Computed values

Within DFT-PBEsol, a neutral interstitial carbon atom (C_i) in RuReB4 (P-6m2) (24-atom supercell) is found to have an electronic density of states near the Fermi level (within about 0.4 eV) of 0.234 states/eV per atom.